Simulation summary

With RPBE//rev-vdW-DF2, we obtain for the reaction Si2H6* → SiH3SiH2* + H* on Ir(211) precovered with 1.6 hfac per nm² (1.82 nm² cell, hfac: hexafluoroacetylacetonate) (remark: it may split as it lands; the reactant is unbound in this method, so this means little) an E_a from the adsorbed reactant of 0.91 eV.
Calculations on CH3CH(CH3)OH* dissociating to CH3C(CH3)OH* + H* on Ru(0001) at 3.1 Me-amd/nm² (1.59 nm² cell, Me-amd: N,N'-dimethylacetamidinate) with optB88-vdW//rev-vdW-DF2 (remark: the same calculation in rev-vdW-DF2 missed its lab check on clean surfaces' barriers; the barrier may be too high, as the path starts above the reactants' lowest state) yield an E_a from the adsorbed reactant of 1.71 eV and a transition-state level on the energy profile, with the gas-phase reactant as zero of 1.17 eV.
Calculations on the reaction CH3CH(CH3)OH* → CH3CH(CH3)O* + H* on Rh(111) precovered with 1.3 hfac per nm² (1.57 nm² cell, hfac: hexafluoroacetylacetonate) with r²SCAN+rVV10//rev-vdW-DF2 (remark: the same calculation in rev-vdW-DF2 missed its lab check on clean surfaces' barriers; the barrier may be too high, as the path starts above the reactants' lowest state; the slab's lower magnetic state isn't used) yield an E_a from the adsorbed reactant of 1.22 eV.
Calculations on the reaction Al(EtCp)(CH3)2* → Al(EtCp)(CH3)* + CH3* on Al/Ru-terminated RuAl(110) with r²SCAN+rVV10//rev-vdW-DF2 (remark: the same calculation in rev-vdW-DF2 missed its lab check; an adsorbate's ring lies on the surface, and has nearly left its metal; the slab's lower magnetic state isn't used) yield an E_a from the adsorbed reactant of 0.05 eV.
Calculations on N2H4* → NH2NH* + H* on Mo(321) precovered with 9.0 CO/nm² (1.11 nm² cell) with RPBE//rev-vdW-DF2 (remark: the layer rearranges into a lower form than its reference; the layer has a lower arrangement that the search missed; counts from the reactant's rearranged layer; the search may have missed a lower arrangement of the layer) yield an E_a from the adsorbed reactant of 1.31 eV.
Calculations on the reaction SiH3CH3* → CH3* + SiH3* on Si-terminated CoSi2(111) precovered with 1.3 iPr-amd per nm² (1.49 nm² cell, iPr-amd: N,N'-diisopropylacetamidinate) with r²SCAN+rVV10//rev-vdW-DF2 (remark: the same calculation in rev-vdW-DF2 missed its lab check on clean surfaces' barriers) yield an E_a from the adsorbed reactant of 1.69 eV, an E_a,rev (from separately adsorbed products) of 2.48 eV and a transition-state level on the energy profile, with the gas-phase reactant as zero of 1.43 eV.
With RPBE//rev-vdW-DF2, we obtain for the reaction Al(N(CH3)2)2(acac)* → Al(N(CH3)2)(acac)* + N(CH3)2* on Al-terminated NiAl(100) (acac: acetylacetonate) an E_a from the adsorbed reactant of 0.50 eV and a transition-state level on the energy profile, with the gas-phase reactant as zero of -1.09 eV.
Calculations on the splitting of CH2C(CH2)NC(CH2)N* into CH2C(CH2)N* and CH2CN* on the (010) face of NiSi terminated by nickel and silicon (b the shortest axis, c the longest) with optB88-vdW//rev-vdW-DF2 (remark: the same calculation in rev-vdW-DF2 missed its lab check; the surface itself rearranges; the barrier may be too low, as DFT didn't follow the whole path) yield an E_a from the adsorbed reactant of 0.70 eV.
With r²SCAN+rVV10//rev-vdW-DF2, we obtain for the dissociation of adsorbed Al(CH3)2Cl into adsorbed Al(CH3)Cl and CH3 on the Al-terminated θ-CuAl2(001) surface bearing 2.2 hfac per nm² (1.83 nm² cell, hfac: hexafluoroacetylacetonate) (remark: the same calculation in rev-vdW-DF2 missed its lab check on clean surfaces' barriers; the layer rearranges into a lower form than its reference; the layer has a lower arrangement that the search missed; counts from the reactant's rearranged layer; the top may be too high, as its layer is in a higher form than the reactant's; the search may have missed a lower arrangement of the layer) an E_a from the adsorbed reactant of 0.68 eV.